Simulation summary

1. ordered Sn0.8Ge0.2S0.6Te0.4 in R3m, #160, (010) surface, d_slab = 4.2 Å: LDA E_vac − E_CBM 3.97 eV
2. Hf2S3Se in P3m1, neutral Se vacancy, 24-atom cell, from the pure elements: PBE (remark: doubtful: it includes the strain energy of another functional's geometry) defect formation enthalpy ΔH_f 3.39 eV
3. PdSe2 in Pa-3, (010) surface, 12.5 Å film: SevenNet-l3i5 (machine-learned potential) surface energy per unit area 0.05 J/m²
4. CuSn4 in Ccce, (110) surface, 11.1 Å film: PET-OMat-S (machine-learned potential) surface energy per unit area 0.41 J/m²
5. NaLiTaNbO6 in R3: PBEsol elastic Debye temperature θ_D 381.7 K
6. VSi5C6 in P-4m2, #115, Sb_Si center (site 3 of 3), Sb doping level: 10%: PBEsol a-axis length 3.137 Å, c lattice constant 13.32 Å, avg. dopant–NN distance (4 neighbors) 2.083 Å, change in cell volume per atom 3.762 %
7. TiVO4 in Cmmm, (010) surface, 6.5 Å film: LDA calculated energy gap 0.00 eV
8. ordered Ge0.5Si2.5N4 in Pm, #6, C_N center (site 1 of 8), C doping level: 6.25%: HSE06 calculated largest energy gap near the Fermi level 2.182 eV, calculated energy separation between the highest filled and lowest empty states 1.961 eV, M_tot per cell 1 μB, maximum spin magnetic moment on a single atom 0.394 μB
9. SnGe9 in Cm, Si substituting for Ge (site 8 of 9), 1 in 27: PBE (remark: doubtful: it includes the strain energy of another functional's geometry) substitution energy 0.12 eV
10. pyrite-type FeSe2, (001) surface, d_slab = 8.6 Å: PBE (remark: doubtful) ionization potential (IP) 4.46 eV
11. CdHgZnS3 in P3m1, #156: PBE electron band mass 0.07 mₑ
12. K2MgCrF6 in I4/mmm, #139: LDA (remark: doubtful: it includes the strain energy of another functional's geometry) enthalpy of formation -3.00 eV atom⁻¹
13. BeZn2S3 in P3m1, #156, (11-20) surface, d_slab = 7.3 Å: LDA E_vac − E_CBM 3.58 eV
14. HfZrTiN3 in Imm2, #44: PET-MAD-S 1.6 (machine-learned potential) lowest optical phonon frequency at Γ (imaginary shown as negative) 139.6 cm^-1
15. In3AlGaN2As3 in Cm, #8, (010) surface, d_slab = 7.8 Å: HSE03 ionization potential (IP) 5.34 eV
16. BaHfCCl in R3m, #160: PBE a-axis length 3.573 Å, c lattice constant 22.76 Å
17. TiWRh2 in P4/mmm, #123, (110) surface, d_slab = 5.9 Å: PET-OMAD-S (machine-learned potential) surface energy per unit area 2.58 J/m²
18. 2H-CuGaO2 in P63/mmc, (10-10) surface, 10.2 Å film: LDA E_vac − E_CBM 4.49 eV
19. CSi5 in P3m1, #156, Co_Si center (site 2 of 5), 1 of 20 replaced: r2SCAN (remark: doubtful: it includes the strain energy of another functional's geometry) substitution energy 1.04 eV
20. NbW3S5Se3 in Cm, neutral W vacancy (next to 5 S and 1 Se), 24-atom cell: PBE+D3(BJ) average nearest-neighbor outward relaxation at the defect site 0.019 Å, maximum change in position of a host atom 0.437 Å
21. ordered GeS0.25Se0.25Te0.5 in P21/m, #11, ultrathin sheet, number of layers: 1: HSE06 calculated minimum direct band gap 1.201 eV
22. TiTaO4 in I-4m2, #119: MACE-MPA-0 (machine-learned potential) G_Hill 20.26 GPa, VRH-averaged elastic modulus E 57.63 GPa, single-crystal elastic constant C11 208.9 GPa, single-crystal elastic constant C12 204.6 GPa, single-crystal elastic constant C13 87.11 GPa, single-crystal elastic constant C33 108.7 GPa
23. ordered Mg0.25Zn0.75O in P3m1, #156, (11-20) surface, d_slab = 6.5 Å: HSE06@PBE E_vac − E_CBM 3.85 eV
24. W2MoReS8 in Pm, #6: rev-vdW-DF2 calculated energy gap 0.00 eV
25. MgHfN2 in I-42d, (110) surface, 3.4 Å film: HSE06@PBE ionization potential (IP) 4.75 eV
26. InVC2 in R3m: PET-OMat-S (machine-learned potential) (remark: without LO-TO splitting) highest Γ-point phonon frequency 812 cm^-1
27. 2H-WTe2 in P63/mmc, #194, ultrathin sheet, layer count 2: LDA calculated minimum direct band gap 1.194 eV
28. ordered W0.25Mo0.75S1.5Se0.5 in P3m1, #156, As_S center (site 4 of 6), 1 of 18 replaced: PBE+D3(BJ) a-axis length 3.188 Å, c lattice constant 24.36 Å, avg. dopant–NN distance (3 neighbors) 2.536 Å, change in cell volume per atom -0.046 %
29. SrFI, sheet: PBEsol a-axis length 4.177 Å, average nearest-neighbour interatomic distance 2.781 Å, thickness between the outermost atoms 5.970 Å, average bond length from Sr to its 4 closest atoms 2.482 Å
30. In5GaTe4Se2, ultrathin sheet: SevenNet-0 (machine-learned potential) alloy formation energy referenced to the corresponding In5GaSe6 and In5GaTe6 sheets -0.921 meV atom⁻¹
31. Pb4SnSe5 in I4/mmm: MACE-MPA-0 (machine-learned potential) bulk modulus B_0 44 GPa
32. MgCd2Cl6 in P-31m, #162, ultrathin sheet, number of layers: 1: WC+SOC calculated minimum direct band gap 4.142 eV